Simulation summary

| crystal | symmetry | functional | result |
|---|---|---|---|
| MnSn2SbS5 | Cmc21 | r2SCAN+rVV10 | avg. Bader vol. (Mn) 11.7 Å3; avg. Bader vol. (Sn) 23.0 Å3; avg. Bader vol. (Sb) 21.1 Å3; avg. Bader vol. (S) 26.8 Å3 |
| Na3Ti2O2(PO4)2F | Fmm2 | r2SCAN meta-GGA | avg. Bader vol. (Na) 8.8 Å3; avg. Bader vol. (Ti) 7.1 Å3; avg. Bader vol. (P) 2.7 Å3; avg. Bader vol. (O) 15.8 Å3; avg. Bader vol. (F) 12.1 Å3 |
| Hf4Co2Bi5 | P2/m | r2SCAN+rVV10 | avg. Bader vol. (Hf) 16.5 Å3; avg. Bader vol. (Co) 15.8 Å3; avg. Bader vol. (Bi) 39.6 Å3 |
| RhPdZn6 | P4/mmm | r2SCAN meta-GGA | avg. Bader vol. (Rh) 17.5 Å3; avg. Bader vol. (Pd) 17.4 Å3; avg. Bader vol. (Zn) 12.4 Å3 |
| Ba2VF6 | P2_1/c | r2SCAN+U | avg. Bader vol. (Ba) 23.9 Å3; avg. Bader vol. (V) 10.0 Å3; avg. Bader vol. (F) 15.8 Å3 |
| Ru4RhGa5 | P4/mmm | r2SCAN meta-GGA | avg. Bader vol. (Ru) 16.1 Å3; avg. Bader vol. (Rh) 16.4 Å3; avg. Bader vol. (Ga) 10.8 Å3 |
| NbV3O10 | P-4m2 | r2SCAN+rVV10 | avg. Bader vol. (Nb) 11.1 Å3; avg. Bader vol. (V) 6.9 Å3; avg. Bader vol. (O) 14.8 Å3 |
| PdCuSb4 | P21/c | r2SCAN meta-GGA | avg. Bader vol. (Pd) 19.7 Å3; avg. Bader vol. (Cu) 14.9 Å3; avg. Bader vol. (Sb) 25.5 Å3 |
| Nb3W2Mo2 | P-1 | r2SCAN meta-GGA | avg. Bader vol. (Nb) 15.3 Å3; avg. Bader vol. (W) 18.2 Å3; avg. Bader vol. (Mo) 16.9 Å3 |
| Cs2CeAu2Se4 | C2/m | r2SCAN+rVV10 | avg. Bader vol. (Cs) 36.8 Å3; avg. Bader vol. (Ce) 19.3 Å3; avg. Bader vol. (Au) 24.1 Å3; avg. Bader vol. (Se) 31.5 Å3 |
| Ba2HgF6 | Immm | r2SCAN meta-GGA | avg. Bader vol. (Ba) 23.8 Å3; avg. Bader vol. (Hg) 18.4 Å3; avg. Bader vol. (F) 15.1 Å3 |
| CaNi4Zn8 | I4/mmm | r2SCAN meta-GGA | avg. Bader vol. (Ca) 12.6 Å3; avg. Bader vol. (Ni) 13.6 Å3; avg. Bader vol. (Zn) 14.1 Å3 |
| PdPt5Zn6 | P2/m | r2SCAN meta-GGA | avg. Bader vol. (Pd) 16.0 Å3; avg. Bader vol. (Pt) 18.4 Å3; avg. Bader vol. (Zn) 10.2 Å3 |
| BaPt2Cu | R-3m | r2SCAN meta-GGA | avg. Bader vol. (Ba) 28.4 Å3; avg. Bader vol. (Pt) 24.7 Å3; avg. Bader vol. (Cu) 16.6 Å3 |
| Ca3P4O13 | C2/c | r2SCAN meta-GGA | avg. Bader vol. (Ca) 12.3 Å3; avg. Bader vol. (P) 2.8 Å3; avg. Bader vol. (O) 15.4 Å3 |
| Fr2RaI4 | C2/m | r2SCAN+rVV10 | avg. Bader vol. (Fr) 46.5 Å3; avg. Bader vol. (Ra) 34.2 Å3; avg. Bader vol. (I) 59.6 Å3 |
| Nb2VPt | P4_2/mmc | r2SCAN meta-GGA | avg. Bader vol. (Nb) 14.9 Å3; avg. Bader vol. (V) 12.3 Å3; avg. Bader vol. (Pt) 23.6 Å3 |
| pyrite-type RhO2 | - | r2SCAN meta-GGA | avg. Bader vol. (Rh) 10.5 Å3; avg. Bader vol. (O) 8.9 Å3 |
| Sn2Te3 | Pnma | r2SCAN+rVV10 | avg. Bader vol. (Sn) 26.3 Å3; avg. Bader vol. (Te) 38.3 Å3 |
| tetragonal CsAuBr3 perovskite | I4/mmm | r2SCAN+rVV10 | avg. Bader vol. (Cs) 39.4 Å3; avg. Bader vol. (Au) 21.2 Å3; avg. Bader vol. (Br) 35.1 Å3 |
| GaPSe3S | P1 | r2SCAN+rVV10 | avg. Bader vol. (Ga) 14.1 Å3; avg. Bader vol. (P) 13.8 Å3; avg. Bader vol. (Se) 31.0 Å3; avg. Bader vol. (S) 28.5 Å3 |
| C14H16O8S | P2_1 | r2SCAN+rVV10 | avg. Bader vol. (C) 8.8 Å3; avg. Bader vol. (H) 6.0 Å3; avg. Bader vol. (O) 15.8 Å3; avg. Bader vol. (S) 5.5 Å3 |
| LaZn11Ge | C2/m | r2SCAN meta-GGA | avg. Bader vol. (La) 22.1 Å3; avg. Bader vol. (Zn) 15.3 Å3; avg. Bader vol. (Ge) 19.9 Å3 |
| MnFe | P4/nmm | r2SCAN meta-GGA | avg. Bader vol. (Mn) 13.2 Å3; avg. Bader vol. (Fe) 13.1 Å3 |
| Ba4Bi3MnO12 | Im-3m | r2SCAN meta-GGA | avg. Bader vol. (Ba) 23.2 Å3; avg. Bader vol. (Bi) 13.4 Å3; avg. Bader vol. (Mn) 7.6 Å3; avg. Bader vol. (O) 13.8 Å3 |
| HfNbSi2As2 | P4mm | r2SCAN meta-GGA | avg. Bader vol. (Hf) 13.1 Å3; avg. Bader vol. (Nb) 13.8 Å3; avg. Bader vol. (Si) 16.6 Å3; avg. Bader vol. (As) 20.6 Å3 |
| KMg2ReN4 | Pmn2_1 | r2SCAN meta-GGA | avg. Bader vol. (K) 17.4 Å3; avg. Bader vol. (Mg) 5.8 Å3; avg. Bader vol. (Re) 12.9 Å3; avg. Bader vol. (N) 18.8 Å3 |
| CaMgCu | P-62m | r2SCAN meta-GGA | avg. Bader vol. (Ca) 15.5 Å3; avg. Bader vol. (Mg) 12.2 Å3; avg. Bader vol. (Cu) 40.3 Å3 |
| La3YGe2 | Immm | r2SCAN meta-GGA | avg. Bader vol. (La) 27.7 Å3; avg. Bader vol. (Y) 21.0 Å3; avg. Bader vol. (Ge) 36.7 Å3 |
| ScTi2Ru | Immm | r2SCAN meta-GGA | avg. Bader vol. (Sc) 11.3 Å3; avg. Bader vol. (Ti) 15.2 Å3; avg. Bader vol. (Ru) 27.2 Å3 |
| Fr2AgScBr6 | Fm-3m | r2SCAN+rVV10 | avg. Bader vol. (Fr) 41.6 Å3; avg. Bader vol. (Ag) 19.4 Å3; avg. Bader vol. (Sc) 10.4 Å3; avg. Bader vol. (Br) 36.0 Å3 |
| K3AuSn4 | Pmmn | r2SCAN meta-GGA | avg. Bader vol. (K) 25.2 Å3; avg. Bader vol. (Au) 34.3 Å3; avg. Bader vol. (Sn) 45.2 Å3 |